According to r2SCAN+rVV10, Ba2GaSb2 (space group C2/m) has a Ba 5d partial density of states at the Fermi level per eV per Ba atom of 0.58, a Ga 4s partial density of states at the Fermi level per eV per Ga atom of 0.19, a Ga 4p partial density of states at the Fermi level per eV per Ga atom of 0.51, a Sb 5s partial density of states at the Fermi level per eV per Sb atom of 0.025 and a Sb 5p partial density of states at the Fermi level per eV per Sb atom of 0.50.